{"formula": "B3 aluminum antimonide", "xc": "r²SCAN", "highest phonon frequency ν_max [THz]": 10.3, "slow S-wave velocity VS2 averaged over propagation directions [km/s]": 2.60, "orientation-averaged fast shear wave velocity [km/s]": 2.97, "directionally averaged longitudinal sound velocity [km/s]": 4.88}
{"formula": "monoclinic zirconia", "xc": "PBEsol (partly with r2SCAN force constants)", "highest phonon frequency ν_max [THz]": 23.8, "directionally averaged longitudinal sound velocity [km/s]": 7.54}
{"formula": "ZnTe", "sg": "F-43m", "xc": "HSE06 (partly with r2SCAN force constants)", "highest phonon frequency ν_max [THz]": 6.08, "slow S-wave velocity VS2 averaged over propagation directions [km/s]": 2.02, "orientation-averaged fast shear wave velocity [km/s]": 2.36, "directionally averaged longitudinal sound velocity [km/s]": 3.86}
{"formula": "wurtzite indium nitride", "sg": "P63mc, no. 186", "xc": "HSE06 (partly with r2SCAN force constants)", "highest phonon frequency ν_max [THz]": 18.5, "slow S-wave velocity VS2 averaged over propagation directions [km/s]": 2.79, "orientation-averaged fast shear wave velocity [km/s]": 2.97, "directionally averaged longitudinal sound velocity [km/s]": 5.74}